{"compound": "AuCuO4", "space_group": "Amm2", "system": "at 2 GPa", "method": "PBE+D3(BJ)", "remark": "doubtful", "lattice constant b [Å]": 2.992, "mean distance to the nearest neighbour [Å]": 1.977, "shortest distance from Au to its first shell of neighbours [Å]": 2.027, "longest distance from Au to its first shell of neighbours [Å]": 2.029}
{"compound": "NaNiO2", "space_group": "Cmcm", "system": "no spin", "method": "GGA-PBEsol", "remark": "doubtful", "lattice constant b [Å]": 5.408}
{"compound": "RbTlBi2O4", "space_group": "C2", "system": "+2% uniaxial strain along [100]", "method": "GGA-PBE", "remark": "doubtful", "lattice constant b [Å]": 9.911, "lattice constant c [Å]": 5.929, "longest distance from O to its first shell of neighbours [Å]": 2.311}
{"compound": "NaFeO2", "space_group": "C2/m", "method": "GGA-PBEsol", "remark": "doubtful", "lattice constant b [Å]": 2.952, "mean distance to the nearest neighbour [Å]": 2.090}
{"compound": "Zn3GeO4", "space_group": "Cm", "system": "at 4 GPa", "method": "GGA-PBEsol", "lattice constant b [Å]": 5.370, "lattice constant c [Å]": 6.756, "density [g/cm³]": 5.669, "change in volume [%]": -4.261}
{"compound": "CuZnInSb2", "space_group": "Pmmm", "method": "GGA-PBE", "remark": "doubtful", "lattice constant b [Å]": 3.947, "lattice constant c [Å]": 9.551, "mean distance from the In site to its 4 nearest neighbours [Å]": 3.122}
{"compound": "Pb3SSe2", "space_group": "C2/m", "system": "+1.2% biaxial strain in the (001) plane", "method": "r²SCAN", "lattice constant b [Å]": 13.12, "lattice constant c [Å]": 4.299, "density [g/cm³]": 7.789, "mean distance to the nearest neighbour [Å]": 3.039, "shortest distance from Se to its first shell of neighbours [Å]": 3.071, "longest distance from Se to its first shell of neighbours [Å]": 3.109}
{"compound": "BAs", "space_group": "Fmm2", "method": "rev-vdW-DF2", "remark": "doubtful", "lattice constant b [Å]": 7.653}